Computed values

compound & space group & case & functional & remark & formation enthalpy [eV] \\
\hline
orthorhombic Ba$_4$Ga$_3$Ge & Pmm2 & V$_\text{Ba}^{×}$ defect (next to 8 Ba, 5 Ga and 2 Ge), 32-atom cell, from the pure elements & HSE & doubtful: it includes the strain energy of another functional's geometry & 1.86 \\
hexagonal Mg$_{15}$Si & P$\bar{6}$m2 & V$_\text{Mg}^{×}$ defect (site 4 of 5), 48-atom cell, Si-rich & r²SCAN & - & 0.67 \\
orthorhombic Ba$_4$BiI$_5$ & Immm & V$_\text{Ba}^{×}$ defect (6-fold site), 30-atom cell, from the pure elements & GGA-PBEsol & - & 4.08 \\
triclinic Nb$_5$Mo$_5$Si$_6$ & P1 & N$_\text{i}^{×}$ defect, 32-atom cell, from the pure elements & GGA-PBEsol & - & 0.60 \\
rhombohedral Zn$_5$Se$_3$Te$_2$ & R3m & V$_\text{Zn}^{×}$ defect (site 5 of 5), 40-atom cell, from the pure elements & HSE & doubtful: it includes the strain energy of another functional's geometry & 3.68 \\
monoclinic MgCd$_2$HgTe$_4$ & Pm & V$_\text{Te}^{×}$ defect (next to 3 Cd and 1 Mg), 32-atom cell, from the pure elements & MACE-MPA-0 (machine-learned potential) & - & 2.76 \\
trigonal Au$_3$Ag$_5$In$_4$ & P3m1 & In$_\text{Ag}^{×}$ defect (next to 12 Ag), 48-atom cell, from the pure elements & r²SCAN & - & -0.37 \\
triclinic CrZnSF$_5$ & P1 & O$_\text{i}^{×}$ defect, 32-atom cell, from the pure elements & HSE & - & -1.82 \\
trigonal Ba$_3$RuCu$_2$O$_9$ & P$\bar{3}$m1 & H$_\text{i}^{×}$ defect, 30-atom cell, from the pure elements & r²SCAN & doubtful & -1.33 \\
K3CoN6O12 & Fm-3 & neutral H interstitial, 44-atom cell, from the pure elements & GGA-PBEsol & - & 0.54 \\
MgHfRhGa & F-43m & neutral H interstitial, 32-atom cell, from the pure elements & HSE & doubtful: it includes the strain energy of another functional's geometry & -0.08 \\
tetragonal Mg$_4$RhCu$_3$ & P4/mmm & Mg$_\text{Cu}^{×}$ defect (site 1 of 3), 32-atom cell, from the pure elements & GGA-PBEsol & - & 0.36 \\
SrRh6GeAs3 & P-6m2 & neutral Ge-on-As antisite, 33-atom cell, from the pure elements & HSE & doubtful: it includes the strain energy of another functional's geometry & -0.01 \\
AuGa5Te8 & C2 & neutral Ga interstitial, 56-atom cell, from the pure elements & GGA-PBEsol & doubtful & 1.02 \\
ScHf2Ga9 & P4/mmm & neutral Ga-on-Sc antisite, 48-atom cell, from the pure elements & r²SCAN & - & 3.47 \\
Mn2InTaO6 & R3 & neutral Ta-on-In antisite, 40-atom cell, from the pure elements & TM & doubtful: it includes the strain energy of another functional's geometry & 3.87 \\
Ag2CuSn & P4/mmm & neutral Cu vacancy, 32-atom cell, from the pure elements & rVV10 & doubtful: it includes the strain energy of another functional's geometry & -0.07 \\
BiIn$_3$Te$_6$ & - & V$_\text{Te}^{×}$ defect (site 4 of 6) in a sheet, 40-atom cell, from the pure elements & HSE & doubtful: it includes the strain energy of another functional's geometry & 1.45 \\
Hf2V3Pt & R-3m & neutral Pt vacancy, 24-atom cell, from the pure elements & HSE & doubtful: it includes the strain energy of another functional's geometry & 6.11 \\
tetragonal AuSn$_5$Sb$_4$ & I4/mmm & Sn$_\text{i}^{×}$ defect, 30-atom cell, from the pure elements & vdW-DF2 & doubtful: it includes the strain energy of another functional's geometry & 2.71 \\
tetragonal CsKNa$_2$Te$_2$ & P4mm & V$_\text{Na}^{×}$ defect, 24-atom cell, from the pure elements & GGA-PBEsol & - & 2.45 \\
tetragonal Y$_2$SiS & I4$_1$/amd & S$_\text{i}^{×}$ defect, 32-atom cell, from the pure elements & HSE & doubtful: it includes the strain energy of another functional's geometry & 0.40 \\
trigonal Zr$_3$Co$_2$In$_3$ & P31m & In$_\text{Co}^{×}$ defect, 24-atom cell, from the pure elements & LDA & doubtful: it includes the strain energy of another functional's geometry & 0.34 \\
LiLa2RuO6 & P21/c & neutral La-on-Ru antisite, 40-atom cell, from the pure elements & r²SCAN & not the ground state & 0.67 \\